Calculated properties

| formula | space group | system | method | calculated widest gap near the Fermi level [eV] | calculated gap between filled and empty levels [eV] |
|---|---|---|---|---|---|
| tetragonal In2Ga2AlSb5 | I-4m2 | zinc atom occupying a gallium lattice site (ZnGa), 1 in every 6 substituted | HSE06 hybrid DFT | 0.689 | 0.000 |